Simulation summary

When an O atom (bonded to 1 In, 2 Ga and 1 Zn; to 1 In and 2 Ga without the defect; 2.90 Å from the defect) at interstitial H (charge -1; as H on metal; nearest metals In at 2.1 Å, In at 2.1 Å, Zn at 2.7 Å, Ga at 2.7 Å and In at 2.7 Å) in amorphous form of InGaZnO4 is calculated with HSE06 on r2SCAN geometries (remark: such values missed their lab check; a learned potential made the glass; usually not the lowest form at this charge; the sign means little, as η is near 1), the ¹⁷O quadrupolar coupling constant C_Q is 3.95 MHz.